DFT results

BaSc6Se9 (P-31m) was studied in DFT-r2SCAN, where its volumetric mass density equals 4.37 g/cm³, its energy above the lowest-energy combination of other phases equals 26 meV per atom, its E_coh equals 5.06 eV/atom and its DOS at the Fermi level equals 0.33 per eV per atom.
CuScTi2S6 (P1) was studied in DFT-r2SCAN, where its V/N equals 19.5 Å³ per atom.
Within the study of a defect (r²SCAN, against HSE06's band edges), S-site P in LuAgS2 (Pnma) is found to have a formation energy of the defect with the Fermi level at mid-gap, under growth conditions that favour it of 1.31 eV.
Within r²SCAN+rVV10, a neutral missing Se atom in Ca3Al2As2Se2 (R-3m) is found to have a net magnetic moment of the vacancy supercell relative to the pristine supercell of 0.00 Bohr magnetons.
A neutral missing O atom in BeAl2O4 (Pnma) (oxygen chemical potential at its upper limit) was studied in DFT-HSE06, where its E_form equals 7.16 eV.
TaZn2P3 (Cmc21) was studied in DFT-HSE06, where its computed band-gap energy equals 0.66 eV.
orthorhombic LaTiO3 (Pnma) was studied in DFT-r2SCAN, where its net spin moment equals 0.00 μB/atom. In experiments on LaTiO3 (phase not stated), the saturation moment per atom is 0.0014 μB (4.2 K, weak ferromagnet).
W3ReC4 (Pmm2) was studied in DFT-r2SCAN, where its volumetric mass density equals 15.86 g/cm³, its E_coh equals 7.86 eV/atom and its DOS at the Fermi level equals 0.152 per eV per atom.